Calculated properties

We ran r2SCAN+U on monoclinic sodium copper manganese oxide (NaCuMnO$_{4}$) in Pm and found that its V/N is 11.4 A^3/atom.